{"compound": "Ag1 Au1 Hf1", "space_group": "I4mm, no. 107", "method": "PBEsol", "cell volume per atom [Å³/atom]": 18}
{"compound": "La5 Pb3 Zn1", "space_group": "P6₃/mcm, no. 193", "system": "under biaxial strain of +1.6% in the (0001) plane, other dimensions fixed", "method": "r²SCAN", "average nearest-neighbour interatomic distance [Å]": 3.302, "smallest first-neighbour distance of lead [Å]": 3.348, "longest Pb–neighbour distance in the first coordination sphere [Å]": 3.664}
{"compound": "C6H8B2O4", "space_group": "P-1", "system": "+2.4% biaxial strain in the (010) plane, other dimensions held", "method": "rVV10", "electron effective mass [m₀]": 1.67}
{"compound": "MnRh5Cu2", "space_group": "I4/mmm", "method": "PET-OMat-S (machine-learned potential)", "cell volume per atom [Å³/atom]": 13}
{"compound": "Au1 Cl4 K1", "space_group": "P2₁/c, no. 14", "system": "under uniaxial strain of +1.6% in the [010] direction", "method": "PBEsol", "electron effective mass [m₀]": 0.89}
{"compound": "Lu1 S1 Se1 Te2 Y3", "space_group": "Pm, no. 6", "method": "MACE-MPA-0 (machine-learned potential)", "softest optical mode frequency at q = 0 (negative if unstable) [cm-1]": 52.10}
{"compound": "As3 Cs1 Mg2 Pb2", "space_group": "Pmmm, no. 47", "system": "in the unit cell of CsMg₂Cd₂As₃", "method": "HSE06", "DOS within ~0.2 eV of E_F [states/eV per atom]": 0.118}
{"compound": "ordered In₀.₂Ga₀.₈Sb", "space_group": "Imm2, no. 44", "method": "r²SCAN", "mass density [g/cm³]": 5.543, "average nearest-neighbour interatomic distance [Å]": 2.671, "cell parameter a [Å]": 4.396, "length of lattice vector b [Å]": 21.99, "c-axis lattice parameter [Å]": 6.214, "average distance from the Ga site to its 4 nearest neighbors [Å]": 2.665}
{"compound": "Br1 Cs1 F6", "space_group": "R3̄m, no. 166", "system": "+3% axial strain along [0001] at fixed cross-section", "method": "r²SCAN", "theoretical band gap E_g [eV]": 4.1}
{"compound": "Sn5SiGe6", "space_group": "P3m1", "system": "-3% biaxial strain in the (0001) plane, other dimensions held", "method": "LDA", "DOS within ~0.4 eV of E_F [states/eV per atom]": 0.085}
{"compound": "Hf3Zr3PtSb2", "space_group": "P-62m", "method": "HSE06", "remark": "doubtful: it includes the strain energy of another functional's geometry", "enthalpy of formation [eV atom⁻¹]": -0.8}
{"compound": "O6 Pb2 Sn1 Zr1", "space_group": "Pmm2, no. 25", "system": "+2% biaxial strain parallel to (001)", "method": "r²SCAN", "cell volume per atom [Å³/atom]": 15}
{"compound": "C23H25NO4", "space_group": "P-1", "system": "at 2 GPa", "method": "LDA", "theoretical min. direct gap [eV]": 1.871}
{"compound": "Ge2 Ni3 Pt1 Si2", "space_group": "Pm, no. 6", "method": "r²SCAN", "cell volume per atom [Å³/atom]": 13}
{"compound": "Al12 Mo1 Nb2", "space_group": "Cm, no. 8", "system": "under uniaxial strain of +1% in the [010] direction", "method": "r²SCAN", "cell parameter a [Å]": 5.301, "length of lattice vector b [Å]": 18.12, "c-axis lattice parameter [Å]": 5.248, "mass density [g/cm³]": 4.045, "average nearest-neighbour interatomic distance [Å]": 2.652, "smallest first-neighbour distance of molybdenum [Å]": 2.587}
{"compound": "Ag1 Cd1 Cu1 Se2 Si1 Te2", "space_group": "P1, no. 1", "method": "r²SCAN", "theoretical band gap E_g [eV]": 0.7}